Calculated properties

According to transition-state theory on rev-vdW-DF2//r²SCAN+rVV10, tetrakis(ethylmethylamido)hafnium adsorbed on a full inhibitor layer of acetylacetone (enol) (bound by Hacac + OH* → C5H7O2* + H2O; 3.3 per nm²), less one molecule per cell, on amorphous HfO2 with 6.7 OH per nm² (1.19 nm² cell) (remark: not checked against measurements; crowded by its periodic images; one patch of a glass that a learned potential made; with estimated vibrations) has a common logarithm of k_des in s⁻¹ for the molecularly adsorbed species leaving intact at 150 °C of 12.2. According to transition-state theory on ωB97M-V//r²SCAN+rVV10, HfCl4 adsorbed on alpha-cristobalite SiO2(101) with a surface Cl concentration of 4.9 atoms nm⁻² (surface cell area 1.63 nm²) (remark: not checked against measurements) has a common logarithm of k_des in s⁻¹ for the molecularly adsorbed species leaving intact at 150 °C of 12.5. According to transition-state theory on optB88-vdW//r²SCAN+rVV10, an inhibitor layer of imidazole (bound by imidazole → imidazole*) on amorphous Al2O3 with 7.2 OH per nm² (1.11 nm² cell, 0.9 molecules per nm²) (remark: r2SCAN+rVV10 missed its lab check on layers' densities and losses; one patch of a glass that a learned potential made; the slab has a lower form) has a common logarithm of k_des in s⁻¹ for the molecularly adsorbed species leaving intact at 150 °C of 0.0, a common logarithm of k_des in s⁻¹ for the molecularly adsorbed species leaving intact at 250 °C of 3.3, a common logarithm of k_des in s⁻¹ for the molecularly adsorbed species leaving intact at 350 °C of 5.6 and a common logarithm of k_des in s⁻¹ for the molecularly adsorbed species leaving intact at 450 °C of 7.1. At the transition-state theory on optB88-vdW//r²SCAN+rVV10 level, tetrakis(tert-butoxo)hafnium adsorbed on a full inhibitor layer of aniline (bound by aniline → C6H6N* + ½ H2; 5.4 per nm²), less one molecule per cell, on pristine Cu(111) (surface cell area 1.48 nm²) (remark: not checked against measurements; with estimated vibrations) shows a common logarithm of k_des in s⁻¹ for the molecularly adsorbed species leaving intact at 150 °C of 8.2, a common logarithm of k_des in s⁻¹ for the molecularly adsorbed species leaving intact at 250 °C of 10.6 and a common logarithm of k_des in s⁻¹ for the molecularly adsorbed species leaving intact at 350 °C of 12.3. At the transition-state theory on optB88-vdW//r²SCAN+rVV10 level, tricarbonyl(trimethylenemethane)ruthenium adsorbed on a full inhibitor layer of benzotriazole (bound by benzotriazole → C6H4N3* + ½ H2; 5.0 per nm²), less one molecule per cell, on TiN(100) (clean surface) (surface cell area 1.78 nm²) (remark: not checked against measurements; with estimated vibrations) shows a common logarithm of k_des in s⁻¹ for the molecularly adsorbed species leaving intact at 150 °C of 12.2. At the transition-state theory on HSE06-D3(BJ)//r²SCAN+rVV10 level, butanethiol adsorbed on β-Si3N4(0001) terminated with 6.0 Cl/nm² and 6.0 NH/nm² (surface cell area 1.50 nm²) (remark: not checked against measurements) shows a common logarithm of k_des in s⁻¹ for the molecularly adsorbed species leaving intact at 150 °C of 12.6. According to transition-state theory on r²SCAN+rVV10, MoCl5 adsorbed on a full inhibitor layer of (dimethylamino)trimethylsilane (bound by SiMe3(NMe2) + H* → SiC3H9* + C2H7N; 3.9 per nm²) on a-Ta2O5 with an OH site density of 4.7 sites/nm² (surface cell area 1.27 nm²) (remark: not checked against measurements; one patch of a glass that a learned potential made; the slab has a lower form; with estimated vibrations) has a common logarithm of k_des in s⁻¹ for the molecularly adsorbed species leaving intact at 250 °C of 12.9. At the transition-state theory on optB88-vdW//r²SCAN+rVV10 level, tetrakis(dimethylamido)hafnium adsorbed on a full inhibitor layer of butanethiol (bound by BuSH → C4H9S* + ½ H2; 5.7 per nm²) on bare Ru(0001) (1.57 nm² cell) (remark: not checked against measurements; with estimated vibrations) shows a common logarithm of k_des in s⁻¹ for the molecularly adsorbed species leaving intact at 150 °C of 11.4 and a common logarithm of k_des in s⁻¹ for the molecularly adsorbed species leaving intact at 250 °C of 12.9. According to transition-state theory on ωB97M-V//r²SCAN+rVV10, methoxo(methyl)bis(methylcyclopentadienyl)hafnium adsorbed on Si(100)-(2×1):H with one H per dimer atom (surface cell area 1.18 nm²) (remark: not checked against measurements) has a common logarithm of k_des in s⁻¹ for the molecularly adsorbed species leaving intact at 150 °C of 9.7, a common logarithm of k_des in s⁻¹ for the molecularly adsorbed species leaving intact at 250 °C of 11.5 and a common logarithm of k_des in s⁻¹ for the molecularly adsorbed species leaving intact at 350 °C of 12.6. At the transition-state theory on optB88-vdW//r²SCAN+rVV10 level, (cyclopentadienyl)tris(dimethylamido)hafnium adsorbed on a full inhibitor layer of octylphosphonic acid (bound by OctPO3H2 → PC8H18O3* + ½ H2; 5.4 per nm²), less one molecule per cell, on pristine W(110) (surface cell area 1.48 nm²) (remark: not checked against measurements; the reference layer relaxed to a lower form; with estimated vibrations) shows a common logarithm of k_des in s⁻¹ for the molecularly adsorbed species leaving intact at 150 °C of 9.6, a common logarithm of k_des in s⁻¹ for the molecularly adsorbed species leaving intact at 250 °C of 11.4 and a common logarithm of k_des in s⁻¹ for the molecularly adsorbed species leaving intact at 350 °C of 12.6. According to transition-state theory on optB88-vdW//r²SCAN+rVV10, Mo(CO)6 adsorbed on a full inhibitor layer of methanethiol (bound by MeSH → CH3S* + ½ H2; 7.8 per nm²) on pristine Mo(110) (surface cell area 1.54 nm²) (remark: not checked against measurements; with estimated vibrations) has a common logarithm of k_des in s⁻¹ for the molecularly adsorbed species leaving intact at 150 °C of 11.2, a common logarithm of k_des in s⁻¹ for the molecularly adsorbed species leaving intact at 250 °C of 12.2 and a common logarithm of k_des in s⁻¹ for the molecularly adsorbed species leaving intact at 350 °C of 12.9.